Computed values

r²SCAN predicts that SrAgBi in P63/mmc, no. 194 has a density of 7.40 g/cm³, an energy above competing phases of -41 meV/atom, a cohesive energy of 3.04 eV/atom and a states at Fermi level of 0.01 per eV per atom. r²SCAN gives CdAsP in Pna21, no. 33 a density of 4.73 g/cm³, an energy above competing phases of 27 meV/atom and a cohesive energy of 2.59 eV/atom. r²SCAN+rVV10 predicts that PbZrO4 in P-421m, no. 113 has a density of 8.17 g/cm³ and a cohesive energy of 5.77 eV/atom. r²SCAN predicts that Sc5Sb4S in I4/mmm, no. 139 has a density of 5.15 g/cm³, an energy above competing phases of 55 meV/atom, a cohesive energy of 4.60 eV/atom and a states at Fermi level of 0.26 per eV per atom. r²SCAN gives Cr3Mn8Si8 in Pnma, no. 62 a density of 5.82 g/cm³, an energy above competing phases of 45 meV/atom, a cohesive energy of 4.16 eV/atom and a states at Fermi level of 0.44 per eV per atom. rev-vdW-DF2 predicts that LaN2 in C2/c, no. 15 has a density of 6.39 g/cm³, an energy above competing phases of -71 meV/atom and a states at Fermi level of 0.52 per eV per atom. r²SCAN+rVV10 predicts that Ca2ZnP2 in Cmc21, no. 36 has a density of 3.17 g/cm³, an energy above competing phases of -62 meV/atom and a cohesive energy of 3.80 eV/atom. r²SCAN predicts that Mo3Al2C in P4132, no. 213 has a density of 7.30 g/cm³, an energy above competing phases of 61 meV/atom, a cohesive energy of 5.48 eV/atom and a states at Fermi level of 0.61 per eV per atom. r²SCAN+rVV10 gives Pd3Ge4 in R-3m, no. 166 a density of 8.41 g/cm³, an energy above competing phases of 131 meV/atom, a cohesive energy of 4.47 eV/atom and a states at Fermi level of 0.36 per eV per atom. r²SCAN+U predicts that GaV3O9 in C2/c has a density of 3.12 g/cm³ and an energy above competing phases of 7 meV/atom. r²SCAN+rVV10 gives TaRhGa in P-62m a density of 12.99 g/cm³, an energy above competing phases of 29 meV/atom, a cohesive energy of 6.31 eV/atom and a states at Fermi level of 0.49 per eV per atom. r²SCAN+rVV10 gives Mg3ZnO4 in Pmn21 a density of 3.58 g/cm³, an energy above competing phases of 98 meV/atom and a cohesive energy of 4.90 eV/atom. r²SCAN+U predicts that YbCuW2O8 in P2/c, no. 13 has a density of 8.32 g/cm³, an energy above competing phases of -9 meV/atom and a states at Fermi level of 0.52 per eV per atom. rev-vdW-DF2 gives Nb3N2 in R-3c, no. 167 a density of 8.22 g/cm³, an energy above competing phases of 21 meV/atom and a states at Fermi level of 0.54 per eV per atom. GGA-PBEsol gives Sc2NiAs in P21/m, no. 11 a density of 5.40 g/cm³, an energy above competing phases of 35 meV/atom and a states at Fermi level of 0.92 per eV per atom. r²SCAN predicts that TlPd2S3 in P-3m1, no. 164 has a density of 6.55 g/cm³, an energy above competing phases of -14 meV/atom and a cohesive energy of 3.65 eV/atom. r²SCAN+rVV10 gives Sr2ZnAl in Amm2, no. 38 a density of 3.48 g/cm³, an energy above competing phases of 34 meV/atom, a cohesive energy of 2.52 eV/atom and a states at Fermi level of 0.73 per eV per atom. r²SCAN predicts that Hf2SnC MAX phase in P63/mmc, no. 194 has a density of 11.70 g/cm³, an energy above competing phases of -25 meV/atom, a cohesive energy of 6.77 eV/atom and a states at Fermi level of 0.37 per eV per atom. In the lab, it shows a density of 11.8 g/cm³. r²SCAN predicts that GaAlTe3 in Cc, no. 9 has a density of 4.90 g/cm³, an energy above competing phases of 12 meV/atom and a cohesive energy of 3.12 eV/atom. r²SCAN+U gives Sr3CuMnO6 in C2/c, no. 15 a density of 5.46 g/cm³ and an energy above competing phases of 16 meV/atom. r²SCAN predicts that Bi2O2Se in I4/mmm, no. 139 has a density of 9.42 g/cm³, an energy above competing phases of -49 meV/atom and a cohesive energy of 3.58 eV/atom. r²SCAN gives Sr3Ir2O7 in P2/c a density of 7.94 g/cm³, an energy above competing phases of 31 meV/atom and a cohesive energy of 5.32 eV/atom. r²SCAN gives V8Mo4Cr in C2/m, no. 12 a density of 7.83 g/cm³, an energy above competing phases of 31 meV/atom, a cohesive energy of 4.94 eV/atom and a states at Fermi level of 1.03 per eV per atom. r²SCAN gives Fe4GaAl3 in Pmmm, no. 47 a density of 6.08 g/cm³, an energy above competing phases of -4 meV/atom, a cohesive energy of 4.26 eV/atom and a states at Fermi level of 0.22 per eV per atom. optB86b-vdW gives Bi2Ge2S5 in P-3m1, no. 164 a density of 5.72 g/cm³ and an energy above competing phases of 41 meV/atom. r²SCAN gives Ti2SnO6 in P42/mnm, no. 136 a density of 5.22 g/cm³, an energy above competing phases of 39 meV/atom and a cohesive energy of 6.10 eV/atom. r²SCAN+rVV10 predicts that TlBSe3 in Cc has a density of 6.25 g/cm³, an energy above competing phases of -2 meV/atom and a cohesive energy of 3.64 eV/atom. r²SCAN+rVV10 predicts that Zr2ZnSb3 in P-4m2 has a density of 7.60 g/cm³, an energy above competing phases of 7 meV/atom, a cohesive energy of 4.29 eV/atom and a states at Fermi level of 0.45 per eV per atom. r²SCAN gives Cu4GeS4 in P21/c a density of 4.83 g/cm³, an energy above competing phases of 55 meV/atom and a cohesive energy of 3.80 eV/atom. In experiments on it, the density is 4.789 g/cm³ (monoclinic, single crystal, from X-ray cell). r²SCAN gives Ag2HgSnTe4 in I-42m, no. 121 a density of 6.38 g/cm³, an energy above competing phases of -9 meV/atom and a cohesive energy of 2.50 eV/atom. optB86b-vdW gives 1T-PtSe2 in P-3m1 a density of 9.49 g/cm³, an energy above competing phases of -91 meV/atom and a states at Fermi level of 0.26 per eV per atom. When PtSe2 (P-3m1) is measured, the density is 9.53 g/cm³. r²SCAN predicts that HfVIr in Imma, no. 74 has a density of 14.48 g/cm³, an energy above competing phases of -8 meV/atom, a cohesive energy of 6.83 eV/atom and a states at Fermi level of 0.58 per eV per atom.